First-principles data

crystal	symmetry	theory	ρλ along the worst axis [×10⁻¹⁶ Ω m²]
Ag1 Al1 Y4	P4/mmm	r2SCAN meta-GGA	78.7
Au1 Ta2	I4/mmm	r2SCAN meta-GGA	14.9
Ce1 Cu2 Ge2	I4/mmm	r2SCAN meta-GGA	26.2
Nb1 Ru5 Sc2 Si2	P4/mbm	r2SCAN meta-GGA	39.9
LaMoB3	P21/m	r2SCAN meta-GGA	31.2
Ge3 La2 P1 Rh4	P-4m2	r2SCAN meta-GGA	37.6
Ca2Cu3ZnGa4	P-4m2	r2SCAN meta-GGA	14.5
Ti12Nb6Ir	R-3	r2SCAN meta-GGA	38.2